Relaxed structures from a DFT study of a free-standing 0.59 nm thick (001) film of TaAs (I41md); 4 atomic layers, unlike faces with the top one Ta-terminated, with 8.4 H atoms/nm² adsorbed in an ordered layer on the top face

They can include metastable forms, forms that only their symmetry keeps from distorting, and reference structures, such as a clean host or a free molecule. Many lattices were held, and may come from another functional.

A film (2 As, 1 H and 2 Ta atoms), relaxed in PBEsol:
5
Lattice="3.4446 0 0 0 3.4446 0 0 0 18.9" pbc="T T F"
As 1.739 0.063 7.158
Ta 0.017 1.785 8.18
As 1.739 1.785 10.117
Ta 0.017 0.063 11.048
H 1.739 0.063 12.179

A film (2 As, 1 H and 2 Ta atoms), relaxed in r2SCAN:
5
Lattice="3.4446 0 0 0 3.4446 0 0 0 18.9" pbc="T T F"
As 1.739 0.063 7.11
Ta 0.017 1.785 8.164
As 1.739 1.785 10.12
Ta 0.017 0.063 11.07
H 1.739 0.063 12.217

A film (2 As, 1 H and 2 Ta atoms, net moment 0.7 μB), relaxed in r2SCAN:
5
Lattice="3.4446 0 0 0 3.4446 0 0 0 18.9" pbc="T T F"
As 1.739 0.063 7.106
Ta 0.017 1.785 8.164
As 1.739 1.785 10.122
Ta 0.017 0.063 11.072
H 1.739 0.063 12.218

A film (2 As, 1 H and 2 Ta atoms), relaxed in PBEsol:
5
Lattice="3.4446 0 0 0 3.4446 0 0 0 18.9" pbc="T T F"
As 1.74 0.007 7.061
Ta 0.017 1.729 8.094
As 1.74 1.729 10.024
Ta 0.017 0.007 11.003
H 0.017 1.729 12.06

A film (2 As, 1 H and 2 Ta atoms), relaxed in r2SCAN:
5
Lattice="3.4446 0 0 0 3.4446 0 0 0 18.9" pbc="T T F"
As 1.74 0.007 7.015
Ta 0.017 1.729 8.08
As 1.74 1.729 10.026
Ta 0.017 0.007 11.022
H 0.017 1.729 12.098

A film (2 As, 1 H and 2 Ta atoms, net moment 0.7 μB), relaxed in r2SCAN:
5
Lattice="3.4446 0 0 0 3.4446 0 0 0 18.9" pbc="T T F"
As 1.74 0.007 7.017
Ta 0.017 1.729 8.087
As 1.74 1.729 10.036
Ta 0.017 0.007 11.013
H 0.017 1.729 12.087
